DFT results

DFT-r2SCAN predicts that orthorhombic Pb2SnHgTe4 (lead tin mercury telluride) (No. 44) (remark: doubtful: it includes the strain energy of another functional's geometry) has an energy relative to the P4mm order of -0.571 meV/atom.